Simulation summary

rev-vdW-DF2//r²SCAN+rVV10 gives the reaction [C2H4S2]H* + Hf(NMe2)4 → [C2H4S2]Hf(NMe2)3* + HNMe2 (Hf(NMe2)4 = tetrakis(dimethylamido)hafnium) at a full inhibitor layer of 1,2-ethanedithiol (bound by ethanedithiol + NH2* → C2H5S2* + NH3; 3.4 per nm²) on a-Si3N4 surface bearing 4.3 NH2 groups and 4.3 NH groups per nm² (1.16 nm² cell) (remark: not checked against measurements; its edge-sharing tetrahedra may be unusually reactive; one patch of a glass that a learned potential made; the reference layer relaxed to a lower form; the slab has a lower form) a reaction energy with the products still adsorbed, referenced to the separated reactants of -1.71 eV and a ΔE, separated reactants → separated products of -0.95 eV.

rev-vdW-DF2//r²SCAN+rVV10 predicts that the reaction Hf(MeCp)2Me2 → C14H19Hf* + H* (by C-H scission, with the H going to the surface's N; Hf(MeCp)2Me2 = dimethylbis(methylcyclopentadienyl)hafnium) on clean (100) surface of TiN (1.78 nm² cell) (remark: not checked against measurements) has a reaction energy with the products still adsorbed, referenced to the separated reactants of 0.05 eV.

rev-vdW-DF2//r²SCAN+rVV10 gives the reaction [C8H17S]* + Hf(NMe2)4 → NMe2* + [C8H17S]Hf(NMe2)3 (Hf(NMe2)4 = tetrakis(dimethylamido)hafnium) at a full inhibitor layer of 1-octanethiol (bound by OctSH + OH* → C8H17S* + H2O; 4.2 per nm²) on amorphous HfO2 surface bearing 6.7 OH groups per nm² (1.19 nm² cell) (remark: not checked against measurements; one patch of a glass that a learned potential made) a reaction energy with the products still adsorbed, referenced to the separated reactants of 2.47 eV.

r²SCAN+rVV10 gives the reaction C2H3O2* + H2 → AcOH + H* at a full inhibitor layer of acetic acid (bound by AcOH → C2H3O2* + ½ H2; 5.2 per nm²) on distorted cubic TaN(100), bare (1.54 nm² cell) (remark: this method missed its lab check on layers' densities and losses; a structure isn't fully relaxed; the ideal slab's distortion is peculiar to this cell) a ΔE, separated reactants → separated products of 2.80 eV and a gaseous product desorption energy of 1.86 eV.

optB88-vdW//r²SCAN+rVV10 predicts that the reaction Ru(tmm)(CO)3 → Ru(tmm)(CO)2* + CO* (with further changes of bonds; Ru(tmm)(CO)3 = tricarbonyl(trimethylenemethane)ruthenium) on unpassivated (111)-oriented CoSi2 with a terminal Si-Co-Si trilayer (1.10 nm² cell) (remark: not checked against measurements; other bonds change too) has a reaction energy with the products still adsorbed, referenced to the separated reactants of -2.37 eV.

RPBE//r²SCAN+rVV10 predicts that the reaction C2H3O2* + H2 → AcOH + H* at a full inhibitor layer of acetic acid (bound by AcOH → C2H3O2* + H*; 3.2 per nm²) on bare C54-TiSi2(001) (1.57 nm² cell) (remark: r2SCAN+rVV10 missed its lab check on layers' densities and losses; other bonds change too; the slab has a lower form) has a reaction energy with the products still adsorbed, referenced to the separated reactants of 0.26 eV, a ΔE, separated reactants → separated products of 0.15 eV and a gaseous product desorption energy of -0.11 eV.

r²SCAN+rVV10 gives the reaction MoO2Cl2 → MoO2Cl* + Cl* at a full inhibitor layer of aniline (bound by aniline + OH* → C6H6N* + H2O; 3.6 per nm²), less one molecule per cell, on wurtzite-type CoO(0001) surface with a bridging OH coverage of 5.7 nm⁻² (model of the native oxide of Co) (1.40 nm² cell) (remark: not checked against measurements; other bonds change too) a reaction energy with the products still adsorbed, referenced to the separated reactants of -3.21 eV.

RPBE//r²SCAN+rVV10 gives the reaction MoF6 → MoF4* + F* + F* on bare Ta(110) (1.23 nm² cell) (remark: not checked against measurements; a structure isn't fully relaxed; its electronic state is in doubt; other bonds change too) a reaction energy before product desorption, relative to the separated reactants, with the surface annealed of -5.60 eV.

optB88-vdW//r²SCAN+rVV10 gives the reaction [C4H9S]* + MoO2Br2 → Br* + [C4H9S]MoO2Br* at a full inhibitor layer of butanethiol (bound by BuSH → C4H9S* + ½ H2; 5.9 per nm²) on bare molybdenum(110) (1.54 nm² cell) (remark: not checked against measurements; other bonds change too) a reaction energy with the products still adsorbed, referenced to the separated reactants of -1.78 eV and a ΔE, separated reactants → separated products of 2.55 eV.

HSE06-D3(BJ)//r²SCAN+rVV10 gives the reaction C4H9S* + H2 → BuSH + H* at a full inhibitor layer of butanethiol (bound by BuSH + OH* → C4H9S* + H2O; 4.1 per nm²) on amorphous MoO3 with an OH density of 4.1 nm⁻², as a model of native Mo oxide (1.46 nm² cell) (remark: r2SCAN+rVV10 missed its lab check on layers' densities and losses; one patch of a glass that a learned potential made) a reaction energy with the products still adsorbed, referenced to the separated reactants of 1.12 eV, a ΔE, separated reactants → separated products of 1.81 eV and a gaseous product desorption energy of 0.69 eV.

optB88-vdW//r²SCAN+rVV10 gives the reaction MoCl5 → MoCl5* (in which the surface's Si-Si bond parts) on (NH2 + H)/Si(100)-(2×1) (1 NH2 and 1 H per dimer, all NH2 on the same side of the row) (1.18 nm² cell) (remark: not checked against measurements; other bonds change too) a reaction energy with the products still adsorbed, referenced to the separated reactants of -1.17 eV.

r²SCAN+rVV10 predicts that the reaction [C4H12NSi]* + Mo(MeCp)(CO)2(NO) → [C4H12NSi]Mo(MeCp)(CO)(NO)* + CO (Mo(MeCp)(CO)2(NO) = dicarbonyl(methylcyclopentadienyl)(nitrosyl)molybdenum) at a full inhibitor layer of bis(dimethylamino)dimethylsilane (bound by SiMe2(NMe2)2 + H* → SiC4H12N* + C2H7N; 2.1 per nm²), less one molecule per cell, on amorphous SiO2 surface bearing 4.1 OH groups per nm² (1.45 nm² cell) (remark: not checked against measurements; one patch of a glass that a learned potential made; the reference layer relaxed to a lower form; the slab has a lower form) has a reaction energy with the products still adsorbed, referenced to the separated reactants of 1.01 eV and a ΔE, separated reactants → separated products of 1.01 eV.

optB88-vdW//r²SCAN+rVV10 predicts that the reaction Ru(tmm)(CO)3 → Ru(CO)3* + tmm* (Ru(tmm)(CO)3 = tricarbonyl(trimethylenemethane)ruthenium) on H/Ru(0001) (θ = 1 ML, fcc hollows) (1.01 nm² cell) (remark: not checked against measurements) has a reaction energy with the products still adsorbed, referenced to the separated reactants of 0.56 eV.

HSE06-D3(BJ)//r²SCAN+rVV10 gives the reaction [C4H9S]* + Zr(NMe2)4 → NMe2* + [C4H9S]Zr(NMe2)3 (Zr(NMe2)4 = tetrakis(dimethylamido)zirconium) at a full inhibitor layer of butanethiol (bound by BuSH + OH* → C4H9S* + H2O; 3.0 per nm²), less one molecule per cell, on hydroxylated m-ZrO2(-111) with 4.5 × 10¹⁴ bridging OH/cm² (1.33 nm² cell) (remark: not checked against measurements) a ΔE, separated reactants → separated products of 0.60 eV.

r²SCAN+rVV10 predicts that the reaction Ru(PhEt)(Et-chd) → Ru(PhEt)* + Et-chd* (Ru(PhEt)(Et-chd) = (1-ethyl-1,4-cyclohexadiene)(ethylbenzene)ruthenium) on bare cobalt(0001) (1.47 nm² cell) (remark: not checked against measurements) has a reaction energy before product desorption, relative to the separated reactants, with the surface annealed of -3.41 eV.

r²SCAN+rVV10 predicts that the reaction AlCl3 → AlCl2* + Cl* at a full inhibitor layer of butanethiol (bound by BuSH → C4H9S* + ½ H2; 6.1 per nm²), less one molecule per cell, on bare tungsten(110) (1.48 nm² cell) (remark: not checked against measurements; the inhibitors move aside, over an unknown barrier; the reference layer relaxed to a lower form) has a reaction energy with the products still adsorbed, referenced to the separated reactants of -1.85 eV.

optB88-vdW//r²SCAN+rVV10 predicts that the reaction Mo(PhEt)2 → Mo(PhEt)* + PhEt* (Mo(PhEt)2 = bis(ethylbenzene)molybdenum) on bare copper(111) (1.48 nm² cell) (remark: not checked against measurements; a structure isn't fully relaxed) has a reaction energy with the products still adsorbed, referenced to the separated reactants of -1.43 eV.

optB88-vdW//r²SCAN+rVV10 predicts that the reaction Mo(C6H6)2 → Mo(C6H6)* + C6H6 on amorphous TiO2 surface bearing 4.1 OH groups per nm² (1.46 nm² cell) (remark: not checked against measurements; a structure isn't fully relaxed; one patch of a glass that a learned potential made) has a ΔE, separated reactants → separated products of 0.02 eV.

optB88-vdW//r²SCAN+rVV10 gives the reaction Ru(dmpd)2 → Ru(dmpd)* + dmpd* (Ru(dmpd)2 = bis(2,4-dimethylpentadienyl)ruthenium) on bare platinum(111) (1.07 nm² cell) (remark: not checked against measurements; its electronic state is in doubt) a reaction energy with the products still adsorbed, referenced to the separated reactants of -3.15 eV.

HSE06-D3(BJ)//r²SCAN+rVV10 predicts that the reaction O-H* + MoO2(acac)2 → O-MoO2(acac)* + Hacac (MoO2(acac)2 = bis(acetylacetonato)dioxomolybdenum) at a full inhibitor layer of bis(dimethylamino)dimethylsilane (bound by SiMe2(NMe2)2 + H* → SiC4H12N* + C2H7N; 1.8 per nm²), less one molecule per cell, on amorphous Al2O3 surface bearing 7.2 OH groups per nm² (1.11 nm² cell) (remark: not checked against measurements; one patch of a glass that a learned potential made; the slab has a lower form) has a reaction energy with the products still adsorbed, referenced to the separated reactants of -1.79 eV and a ΔE, separated reactants → separated products of -1.06 eV.

HSE06-D3(BJ)//r²SCAN+rVV10 gives the reaction Ge-H* + MoOCl4 → Ge-(MoOCl4·H)* on Si0.5Ge0.5(100) with OH on each dimer's Si and H on its Ge, on alternate sides of the row (1.22 nm² cell) (remark: not checked against measurements; one random arrangement of the alloy) a reaction energy with the products still adsorbed, referenced to the separated reactants of -0.92 eV.

HSE06-D3(BJ)//r²SCAN+rVV10 predicts that the reaction C6H11* + H2 → C6H12 + H* at a full inhibitor layer of 3-hexyne (bound by hexyne + H* → C6H11*; 2.7 per nm²) on amorphous WO3 with 4.1 OH per nm² (a model of tungsten's native oxide) (1.46 nm² cell) (remark: r2SCAN+rVV10 missed its lab check on layers' densities and losses; one patch of a glass that a learned potential made) has a reaction energy with the products still adsorbed, referenced to the separated reactants of -0.50 eV, a ΔE, separated reactants → separated products of -0.45 eV and a gaseous product desorption energy of 0.05 eV.

HSE06-D3(BJ)//r²SCAN+rVV10 predicts that the reaction O-H* + MoO2Cl2 → O-MoO2Cl* + HCl on (3 OH + 1 H2O) per 4 top Ga atoms on GaN(0001) (1.05 nm² cell) (remark: not checked against measurements; other bonds change too; the polar slab has an unscreened field; the slab has a lower form) has a reaction energy with the products still adsorbed, referenced to the separated reactants of -0.87 eV, a ΔE, separated reactants → separated products of -0.45 eV and a gaseous product desorption energy of 0.41 eV.